When Eu2H2ICl (No. 99) is calculated with r²SCAN, the electrons per atom (filled shells, I 5p) is 5.2, the band centre from the valence band top (filled shells, I 5p) is -4.27 eV, the electrons per atom (filled shells, Cl 3p) is 5.4 and the band centre from the valence band top (filled shells, Cl 3p) is -5.54 eV.
We ran r²SCAN+U on Li3MnV(PO4)2F2 (P-1) and found that its electrons per atom (filled shells, O 2p) is 5.1, its band centre from the valence band top (filled shells, O 2p) is -4.29 eV, its electrons per atom (filled shells, F 2p) is 5.7 and its band centre from the valence band top (filled shells, F 2p) is -5.69 eV.
We ran r²SCAN on Sc4CO3 (No. 221) and found that its electrons per atom (filled shells, Sc 3d) is 1.7, its band centre from the Fermi level (filled shells, Sc 3d) is -4.13 eV, its electrons per atom (filled shells, C 2p) is 3.5, its band centre from the Fermi level (filled shells, C 2p) is -3.02 eV, its electrons per atom (filled shells, O 2p) is 5.0 and its band centre from the Fermi level (filled shells, O 2p) is -6.89 eV.
When LaGdZn2As2O2 (P4mm) is calculated with r²SCAN, the electrons per atom (filled shells, As 4p) is 4.4, the band centre from the valence band top (filled shells, As 4p) is -2.62 eV, the electrons per atom (filled shells, O 2p) is 4.7 and the band centre from the valence band top (filled shells, O 2p) is -3.99 eV.
When C8H19ClGaN (No. 2) is calculated with r²SCAN+rVV10, the electrons per atom (filled shells, N 2p) is 3.8, the band centre from the valence band top (filled shells, N 2p) is -4.11 eV, the electrons per atom (filled shells, H 1s) is 0.7, the band centre from the valence band top (filled shells, H 1s) is -4.55 eV, the electrons per atom (filled shells, Ga 4s) is 0.9 and the band centre from the valence band top (filled shells, Ga 4s) is -5.51 eV.
We ran r²SCAN on calcium copper silicide (CaCuSi3) (No. 107) and found that its electrons per atom (filled shells, Cu 3d) is 9.7, its band centre from the Fermi level (filled shells, Cu 3d) is -4.39 eV, its electrons per atom (filled shells, Si 3p) is 3.1 and its band centre from the Fermi level (filled shells, Si 3p) is -4.22 eV.
We ran r²SCAN on LaScZn3 (Cmcm) and found that its electrons per atom (filled shells, La 5d) is 3.0, its band centre from the Fermi level (filled shells, La 5d) is -1.96 eV, its electrons per atom (filled shells, La 4f) is 0.2, its band centre from the Fermi level (filled shells, La 4f) is -1.22 eV, its electrons per atom (filled shells, Sc 3d) is 2.0 and its band centre from the Fermi level (filled shells, Sc 3d) is -1.27 eV.
We ran r²SCAN on titanium silver nitride (Ti2AgN) (No. 63) and found that its electrons per atom (filled shells, Ti 3d) is 2.7, its band centre from the Fermi level (filled shells, Ti 3d) is -2.45 eV, its electrons per atom (filled shells, Ag 4d) is 9.7, its band centre from the Fermi level (filled shells, Ag 4d) is -5.11 eV, its electrons per atom (filled shells, N 2p) is 4.1 and its band centre from the Fermi level (filled shells, N 2p) is -5.63 eV.